DFT-r2SCAN predicts that Mo2SSe3 (P-3m1) (remark: doubtful: it includes the strain energy of another functional's geometry) has a ΔH_f of -0.78 eV atom⁻¹.
TPSS gives Pb3Zr2TiO9 (No. 6) a ΔH_f of -2.49 eV atom⁻¹.
DFT-PBEsol gives 2H-SiC (wurtzite-type initial configuration) a ΔH_f of -0.27 eV atom⁻¹. Measurements on SiC (phase not stated) find a formation enthalpy of -65.3 kJ/mol (298 K).
PBE+D3(BJ) predicts that ordered AlTe0.25Se0.25S0.5 (No. 156) has a ΔH_f of -0.64 eV atom⁻¹.
DFT-PBEsol gives ZrSi3C2Ge2 (No. 6) a ΔH_f of 0.10 eV atom⁻¹.
DFT-PBEsol gives Au3SnSb (No. 10) a ΔH_f of -0.05 eV atom⁻¹.
WC gives ScInGa2O6 (No. 8) (remark: doubtful: it includes the strain energy of another functional's geometry) a ΔH_f of -2.14 eV atom⁻¹.
MACE-MPA-0 (machine-learned potential) predicts that HfSiO4 (No. 3) has a ΔH_f of -3.21 eV atom⁻¹. In the lab, HfSiO4 (hafnon (zircon structure), I41/amd) shows a formation enthalpy of -2050.6 kJ/mol, or -3.5422 eV/atom (298 K, drop solution calorimetry).